DFT results

According to B3LYP-D4/C-PCM with no outer waters, the Mg(C<sub>6</sub>H<sub>5</sub>O<sub>7</sub>)(OH)(H<sub>2</sub>O)<sub>2</sub>²⁻ ion in water solution (octahedral, singlet, ligand bound by 1 alcohol OH and 2 carboxyl O, protonated at coordinated alcohol O; ligand, in any protonation state: citrate) has a shortest bond length from Mg to the ligand's carboxyl O of 2.067 Å, a longest bond length from Mg to the ligand's carboxyl O of 2.095 Å, a bond length from Mg to the ligand's alcohol OH of 2.126 Å, a bond length from Mg to hydroxide of 1.970 Å, a shortest bond length from Mg to water of 2.126 Å and a longest bond length from Mg to water of 2.155 Å.